Formula & Symmetry & Functional & Atomic volume [Å³ per atom] \\
\hline
SrYSi & I4/mmm & HSE06 & 30.3 \\